Calculated properties

hydrogen-terminated 4H-SiC(0001) with one Si-H bond per top-layer Si atom, etch step (*C)3Si• + Br2(g) → (*C)3SiBr + Br(g) (the dangling bond taking Br from Br2), cell area 0.98 nm²; rev-vdW-DF2//r2SCAN+rVV10 (remark: r2SCAN+rVV10 missed its lab check on barriers; no saddle was found; on the hexagonally stacked one of this polytype's two terraces; semilocal DFT tends to lower or remove radicals' barriers); effective barrier (largest energy rise from an earlier to a later state along the pathway, including desorption): 0.45 eV
Br loss from MoO₂Br₂* to form MoO₂Br* and Br* on the Si-terminated (112) facet of tetragonal-phase MoSi₂ already carrying 16.9 Si adatoms per nm², supercell area of 1.24 nm²; harmonic transition-state theory on optB88-vdW//rev-vdW-DF2 (remark: the same calculation in rev-vdW-DF2 missed its lab check on clean surfaces' barriers; the surface itself rearranges; the layer rearranges into a lower form than its reference; the layer has a lower arrangement that the search missed; counts from the reactant's rearranged layer; the top may be too high, as its layer is in a higher form than the reactant's; may be too fast, as any rise to the separated fragments isn't counted); log₁₀ of the forward rate constant k_f (s⁻¹) at 200 °C: 11.9; log₁₀ of the forward rate constant k_f (s⁻¹) at 300 °C: 12.0; log₁₀ of the forward rate constant k_f (s⁻¹) at 400 °C: 12.1
In(OH)₂(H₂O)-PH₂ + H₂O₂ reaction in water (In–P bond oxidation, cluster model of InP), 1 further explicit water, etchant at 1 mol/L, an alternative to the lowest path found, multistep oxidation; ωB97M-V/C-PCM//B3LYP-D4 (remark: this method missed its lab check; probably too high, as this functional overestimates saddles with a long O-O bond; the metal has fewer neighbors than in many solids, so may react far more easily than its film; the metal may hold too few waters; ωB97M-V's barriers on metals are below measured ones); Gibbs energy of activation at 25 °C taken as the largest increase from the reactants or any preceding minimum: 132.5 kJ/mol
gas-phase dissociation Co(EtCp)(OH)⁺ → Co(OH) + EtCp⁺; ωB97M-V//ωB97X-D3(BJ) (remark: not checked against measurements; a ground state's spin is unsure; spin-contaminated); energy of dissociation at 0 K: 3.63 eV
MoC (P6̄m2), Cd diffusing by the vacancy mechanism, occupying the C lattice site, associated with a missing C atom; PBEsol on r2SCAN geometries (remark: the same calculation in r2SCAN missed its lab check; an upper bound); activation energy of diffusion at a fixed vacancy concentration: 1.91 eV
sublimation Al2(C4H11OSi)2(CH2SiMe3)4(s) → Al2(C4H11OSi)2(CH2SiMe3)4(g) (C4H11OSi has SMILES C[Si](C)(C)C[O-], CH2SiMe3 has SMILES C[Si](C)(C)[CH2-]), molecular crystal, space group P1̄, Z = 2 in the primitive cell, hypothetical structure based on the Ga analogue; r2SCAN+rVV10//rev-vdW-DF2 (remark: the same calculation in rev-vdW-DF2 missed its lab check on differences between like compounds); electronic energy change on sublimation (no vibrational terms): 163.0 kJ/mol; heat of sublimation at 298 K: 159.6 kJ/mol
unsupported 6-cation-layer ZrO₂ (001) slab cleaved from the monoclinic P21/c phase, 2×1 lateral cell (54 Å²), no adsorbates, 2 substitutional Sc at Zr sites and 1 V_O, dopants in the subsurface cation layer; r2SCAN+rVV10 (remark: not checked against measurements; includes a move of the O vacancy to the surface); average effective coordination number of Sc: 6.2; average bond length d_avg at the Sc site: 2.156 Å; average atoms-in-molecules (AIM) charge on scandium: 2.11 e; closest Sc···Sc contact distance: 5.09 Å; separation of the closest Sc–V_O pair: 4.20 Å; average change in bond vectors far from the dopants: 0.02 Å
hydroxylated α-Al₂O₃ (0001) with a bridging OH density of 15.3 nm⁻², reaction O-H* + Nb(OEt)5 → O-Nb(OEt)4* + EtOH (first ligand exchange), cell area 1.37 nm²; rev-vdW-DF2//r2SCAN+rVV10 (remark: r2SCAN+rVV10 missed its lab check on barriers); activation energy from the adsorbed state: 0.45 eV; barrier height measured from the separated reactants: -1.37 eV; reverse barrier height measured from the adsorbed product state: 0.48 eV
an O vacancy near the interface of amorphous Al2O3 on amorphous SiO2, 0.5 Å into the amorphous SiO2 from interface 1; r²SCAN (remark: one site in one model; a lower state of another sort isn't counted; the same calculation in HSE06 missed its lab check); ε(+2/0) − E_VBM, a-Al₂O₃: 1.17 eV
monoclinic ZrO₂ (P2₁/c), complex of a Ti-for-Zr substitution and an Y-for-Zr substitution, charge 0, spin 1/2, about C1 symmetry, nucleus: O with 3 Zr at 2.05 to 2.17 Å, 2.7 Å from the atom with the most spin; r2SCAN on HSE06 geometries (remark: a lower, rearranged state exists; in a test radical the isotropic part was over 25% off the all-electron value); ¹⁷O Fermi contact term: -7.13 MHz; ¹⁷O dipolar hyperfine coupling T (A∥ = a_iso + 2T): -7.82 MHz
the reaction Ni(Cp)* + H* → Ni* + CpH* on Al-terminated NiAl(100); RPBE//rev-vdW-DF2 (remark: this method puts whole depositions too far uphill); Δ_rE for separately adsorbed species: 0.24 eV
amorphous 1:2:1 indium-gallium-zinc oxide, O atom (bonded to 3 Ga and 1 Zn; 3.76 Å from the defect) at interstitial H (charge -1; as a hydroxyl; nearest metals Zn at 2.2 Å, Ga at 2.2 Å, In at 2.7 Å, Zn at 2.8 Å and Ga at 3.1 Å); r²SCAN (remark: such values missed their lab check; a learned potential made the glass; metals trap two of the electrons, and in HSE06 such forms are almost never as stable as charge +1); NQCC C_Q for ¹⁷O: 3.54 MHz; electric field gradient asymmetry parameter: 0.28
Si₃N₄/Si(111) interface, Si atom (bonded to 4 N at 1.71 to 1.76 Å; 3.2 Å from the defect's centre; 4.7 Å into the amorphous Si3N4 from the interface) at an N vacancy (charge +1; 3.6 Å into the amorphous Si3N4 from the interface) in a stack; r2SCAN ΔSCF on HSE06 geometries (remark: atoms' shifts narrowly missed their lab check; one small model of the interface; atoms move off their sites; the frozen core made Si's shifts 12% too large in test molecules; includes this model's interface dipole); ΔBE(Si 2p) vs. the interior mean of defect-free Si: 3.51 eV
NbN (P6̄m2), Be-for-Nb substitution, element-rich limits at μ_i = μ_i(pure element) or where a vacancy formation energy reaches zero, other compounds neglected; optB86b-vdW on r2SCAN geometries (remark: not checked against measurements); heat of solution of bulk beryllium at the Nb-rich limit: 3.41 eV; heat of solution of bulk beryllium at the N-rich limit: 0.74 eV
a single Y adatom on Pd(111); transition-state theory on PBEsol (remark: the same calculation in r2SCAN+rVV10 missed its lab check on barriers); site-to-site jump frequency per path along the easiest direction at 25 °C: 2.1e+10 s⁻¹; site-to-site jump frequency per path along the easiest direction at 100 °C: 5.1e+10 s⁻¹
A-La₂O₃, complex of a Si-for-La substitution and a Sr-for-La substitution, in the q = 0 charge state; r²SCAN (remark: such values missed their lab check); defect-induced change in the 1s binding energy of one oxygen atom 4.3 Å from the center of the defect (initial-state model, relative to the perfect crystal): -0.12 eV; O 1s binding-energy shift from the defect-free crystal in the initial-state approximation (average of 2 atoms 4.4 Å from the defect center): -0.35 eV; defect-induced change in the 1s binding energy of one oxygen atom 4.8 Å from the center of the defect (initial-state model, relative to the perfect crystal): 0.04 eV; defect-induced change in the 1s binding energy of one oxygen atom 5.3 Å from the center of the defect (initial-state model, relative to the perfect crystal): -0.33 eV
a Ga vacancy near the interface of Al2SiO5 on GaN(0001), 3.5 Å into the GaN from interface 1, the Ga face, (0001), of GaN against Al2SiO5, at a site bonded to 4 N; r²SCAN (remark: one site in one model; the same calculation in HSE06 missed its lab check); trap energy E_T − E_V for the -2/-3 transition, with respect to the GaN valence band: 1.93 eV
bare tetragonal SrTiO3(001), TiO2-ended, ordered monolayer of the alcohol C10H5F17O (R-OH → RO* + H*, R = 1H,1H,2H,2H-perfluorodecyl, H* on a surface anion), 1.65 molecules/nm², 1 per cell; rev-vdW-DF2 (remark: this kind of calculation missed its lab check); film thickness from the topmost atom of the uncoated substrate to the topmost atom of the monolayer, ignoring hydrogen: 8.3 Å
Si₂H₆ adsorbed on the (101̄5) surface of Ru precovered with 2.4 Me-amd per nm², 1.69 nm² cell, Me-amd: N,N'-dimethylacetamidinate; rev-vdW-DF2 (remark: an adsorbate has partly split; an adsorbed state may be short-lived; it may split as it lands); closest Si(ads)–Ru(surf) contact: 2.32 Å; closest H(ads)–Ru(surf) contact: 1.69 Å; length of the longest Si-H bond within the adsorbed species: 1.87 Å; Si–Si bond length in the adsorbate: 2.87 Å
amorphous In-Ga-Zn oxide (In:Ga:Zn = 1:4:1), Ga atom (bonded to 4 O; 3.41 Å from the defect) at an O vacancy (charge 0; the missing O was bonded to 1 In and 2 Ga; nearest metals In at 1.2 Å, Ga at 1.6 Å, Ga at 3.2 Å, Ga at 3.3 Å and Ga at 3.4 Å); r²SCAN (remark: not checked against measurements; a learned potential made the glass; includes a lasting rearrangement of the glass; with the core hole its sign may differ); initial-state Ga 1s core-level binding energy shift relative to the Ga average in the defect-free film: 0.05 eV; initial-state gallium 1s core-electron binding energy minus that of the same atom without the defect: -0.20 eV
wet-etch step in which aqueous H₃PO₄ breaks the Ge-O bond of Ge(GeH₃)₃-OH (a cluster representing germanium), associative pathway, 3 additional explicit waters, etchant concentration 1 mol/L; ωB97M-V/C-PCM//B3LYP-D4 (remark: this method missed its lab check; the change with temperature is unreliable; rough, as its top isn't a saddle); log₁₀(k_TST/s⁻¹) per bond (80 °C, [etchant] = 1 M): 1.6; log₁₀(k_TST/s⁻¹) per bond (160 °C, [etchant] = 1 M): 1.9
amorphous 2:1:1 indium-gallium-zinc oxide, 18 Zn atoms, quenched structure 8, no defects; r²SCAN (remark: not checked against measurements; a learned potential made the glass); σ of the initial-state Zn 1s CLS over atoms: 0.32 eV; most negative initial-state Zn 1s XPS chemical shift from the mean binding energy: -0.62 eV; highest Zn 1s binding energy shift from the atoms' average in the initial-state approximation: 0.56 eV
conversion of [B(H₂PO₄)(OH)₂] to [B(H₂PO₄)₂(OH)(H₂O)] by uptake of one H₃PO₄ molecule in water, ligand, in any protonation state: phosphate; DLPNO-CCSD(T)/CBS//B3LYP-D4 plus ωB97M-V/SMD solvation with no outer waters (remark: not checked against measurements, and ωB97M-V/SMD's mean absolute error on binding constants is 9.3 log units); base-10 logarithm of the equilibrium constant at 25 °C: -2.3
third transition state in the aqueous cleavage of the Si-O bond of Si(CH3)2(OH)-OH (a cluster model of a low-k organosilicate) by water, 3 further explicit waters, in pure water, associative path; at this point: H transfer; ωB97M-V/SMD//B3LYP-D4; Wiberg index of the scissile Si–O bond to the leaving group: 0.50; IAO atomic charge at the Si centre: 1.67 e; IAO partial charge of the leaving oxygen atom: -0.90 e
H_i defect in amorphous In-W oxide, cation ratio In:W = 5:1; HISS (remark: a learned potential made the glass; not checked against measurements; in r2SCAN it would probably ionise first at some sites); σ over sites of the lowest single-hop barrier for metal-bonded H to hydroxyl, charge -1: 0.48 eV; site-to-site standard deviation of the lowest H hopping barrier, metal-to-metal hops, q = -1: 0.25 eV
clean Si(001)-2×1, band of the As-H stretch of AsH2 bonded to Si (the lower in wavenumber of 2 such; one mode per cell) at the reacting site after the step AsH3(g) → AsH2* + H* (at the two atoms of one dimer (bare Si and bare C)), 2.4 nm² cell; r2SCAN+rVV10 (remark: the product may have lower forms); harmonic frequency ω: 2132 cm^-1; band position with Morse anharmonic correction: 2051 cm^-1; vibrational wavenumber in the harmonic approximation with hydrogen exchanged for deuterium: 1517 cm^-1
wurtzite Zn₀.₆₇Mg₀.₃₃O with lanthanum substituted on 4.17% of cation sites and a compensating cation-vacancy concentration of 2.08% of cation sites, 0 GPa, Zn₂₉Mg₁₆La₂O₄₈ quasirandom supercell, single configuration, one polar domain; DFT-LDA (remark: not checked against measurements); e33: 1.66 C/m²; e31: -0.45 C/m²; e15: -0.44 C/m²; piezoelectric stress constant e31,f of a clamped thin film: -1.37 C/m²
amorphous In-Ga-O with In:Ga = 1:5, O atom (bonded to 3 Ga; 2.92 Å from the defect) at interstitial H (charge -1; as a hydroxyl; nearest metals Ga at 2.4 Å, Ga at 2.6 Å, Ga at 2.7 Å, Ga at 2.7 Å and Ga at 2.8 Å); r²SCAN (remark: such values missed their lab check; a learned potential made the glass; metals trap two of the electrons, and in HSE06 such forms are almost never as stable as charge +1; the sign means little, as η is near 1); NQCC C_Q for ¹⁷O: -5.35 MHz; electric field gradient asymmetry parameter: 0.91
ZrSi₂ (Cmcm), Ge-for-Si substitution, most stable of the symmetry-inequivalent sites, chemical-potential limits from the pure elements or the onset of spontaneous vacancies, other compounds neglected; r²SCAN (remark: not checked against measurements); heat of solution of bulk germanium at the Zr-rich limit: -0.72 eV; heat of solution of bulk germanium at the Si-rich limit: 0.07 eV
amorphous Ga-Zn-O with Ga:Zn = 1:1, O atom (bonded to 2 Ga and 1 Zn; 2.61 Å from the defect) at an O vacancy holding one H (charge +1; as H on metal; the missing O was bonded to 2 Ga and 1 Zn; nearest metals Ga at 1.6 Å, Ga at 2.0 Å, Zn at 2.5 Å, Zn at 3.1 Å and Zn at 3.3 Å); r²SCAN (remark: not checked against measurements; a learned potential made the glass; without the cell's charged background, about 0.2 eV higher per unit of positive charge; with the core hole its sign may differ); initial-state O 1s core-level binding energy shift relative to the O average in the defect-free film: -0.47 eV; initial-state oxygen 1s core-electron binding energy minus that of the same atom without the defect: 0.22 eV
amorphous 3:1:1 indium-gallium-zinc oxide, O atom (bonded to 3 In and 1 Ga; 3.73 Å from the defect) at an O vacancy with one H 4.0 Å away (charge -1; as H on metal; the missing O was bonded to 2 In and 2 Zn; the metals nearest to the vacant site are Ga at 1.6 Å, In at 1.6 Å, Zn at 2.1 Å, Ga at 3.2 Å and Zn at 3.4 Å); r²SCAN (remark: such values missed their lab check; a learned potential made the glass; it may ionize in a larger cell; metals trap two of the electrons, and in HSE06 such forms are almost never as stable as charge +1); NQCC C_Q for ¹⁷O: 3.40 MHz; electric field gradient asymmetry parameter: 0.15
rock-salt MgO, complex of a Ti-for-Mg substitution and a Mg vacancy defect, charge -1, spin 1/2, about Cs symmetry, nucleus: Ti with 6 O at 1.95 to 2.17 Å, part of the defect and with the most spin; DD-PBE0 on HSE06 geometries (remark: not checked against measurements); nuclear quadrupole coupling constant C_Q of ⁴⁷Ti: 37.7 MHz